Computed values

compound & symmetry & system & functional & remark & result \\
\hline
2H-tungsten(IV) selenide & - & Pd at an interstitial site & r2SCAN+rVV10 & - & Bader charge of the Pd atom in charge state 0 -0.02 e \\
AlN (aluminium nitride) & - & Pd at an interstitial site & r2SCAN meta-GGA & - & Bader charge of the Pd atom in charge state +4 0.67 e; Bader charge of the Pd atom in charge state +3 0.44 e; Bader charge of the Pd atom in charge state +2 0.22 e; Bader charge of the Pd atom in charge state +1 -0.11 e; Bader charge of the Pd atom in charge state 0 -0.54 e; Bader charge of the Pd atom in charge state -2 -0.76 e \\
beta-trisilicon tetranitride & - & substitutional Pd on the Si site & r2SCAN meta-GGA & this charge state isn't settled & Bader charge of the Pd atom in charge state 0 1.04 e; Bader charge of the Pd atom in charge state -1 0.95 e; Bader charge of the Pd atom in charge state -2 0.76 e \\
ferroelectric orthorhombic zirconium oxide & - & substitutional Pd on the Zr site & r2SCAN meta-GGA & - & Bader charge of the Pd atom in charge state +1 1.56 e; Bader charge of the Pd atom in charge state 0 1.50 e; Bader charge of the Pd atom in charge state -1 1.29 e; Bader charge of the Pd atom in charge state -3 0.63 e; Bader charge of the Pd atom in charge state -4 0.14 e \\
GaAs (gallium monoarsenide) & - & substitutional Pd on the Ga site & r2SCAN meta-GGA & - & Bader charge of the Pd atom in charge state -2 -0.22 e \\
polar orthorhombic hafnium dioxide & Pca2$_{1}$ & substitutional Pd on the Hf site & r2SCAN meta-GGA & this charge state isn't settled & Bader charge of the Pd atom in charge state -2 1.08 e \\
bixbyite In2O3 & Ia-3 & Pd on In's site, on the 8a site with 6 O neighbours at a mean 2.18 Å & r2SCAN meta-GGA & - & Bader charge of the Pd atom in charge state +1 1.51 e \\
hexagonal La2O3 & P-3m1 & Pd on La's site & r2SCAN meta-GGA & - & Bader charge of the Pd atom in charge state +2 1.09 e; Bader charge of the Pd atom in charge state +1 1.40 e; Bader charge of the Pd atom in charge state -1 0.79 e; Bader charge of the Pd atom in charge state -3 -0.04 e \\